{"formula": "a-HfO2 (6.7 OH/nm²)", "case": "HfCl4 adsorbed on a full inhibitor layer of 1,2-ethanedithiol (bound by ethanedithiol + OH* → C2H5S2* + H2O; 3.3 per nm²), 1.19 nm² of surface per supercell", "xc": "r²SCAN+rVV10", "remark": "one patch of a glass that a learned potential made", "nearest-neighbour distance from the molecule's Hf to inhibitor S [Å]": 2.79, "z(Hf, precursor) − z(top heavy atom, undisturbed layer) [Å]": 0.9, "sum of the Bader net atomic charges over the adsorbed molecule [e]": -0.16}
{"formula": "clean (111) facet of Cu", "case": "HfCl4 adsorbed on a full inhibitor layer of 1,2-ethanedithiol (bound by ethanedithiol → C2H5S2* + ½ H2; 6.1 per nm²), less one molecule per cell,, 1.48 nm² of surface per supercell", "xc": "r²SCAN+rVV10", "remark": "the reference layer relaxed to a lower form", "nearest-neighbour distance from the molecule's Hf to inhibitor S [Å]": 2.82, "z(Hf, precursor) − z(top heavy atom, undisturbed layer) [Å]": 1.6, "sum of the Bader net atomic charges over the adsorbed molecule [e]": -0.15}